Within PET-OMAD-S (machine-learned potential), PtPd8 in #139 is found to have a bulk modulus B_0 of 213 GPa.

Within HSE06 hybrid DFT, KFeAgF6 (100) in #5 (11.8 Å film) is found to have a nearest-neighbor distance averaged over all atoms of 2.002 Å, a distance between the top and bottom atomic planes of the slab of 10.65 Å and a minimum interatomic distance of 1.810 Å.

Within optB86b-vdW, a neutral Te vacancy (site 2 of 4) in Cd4ZnSeTe4 in Cm (30-atom cell) is found to have a calculated largest spacing between adjacent energy levels near the Fermi level of 1.136 eV and a calculated ε(lowest unoccupied) − ε(highest occupied) of 1.136 eV.

Substitutional Cu on the Hg site in Hg2ZnS3 in #5 (1 in 8) was studied in DD-RSH-CAM (remark: doubtful), where its calculated largest spacing between adjacent energy levels near the Fermi level equals 2.676 eV.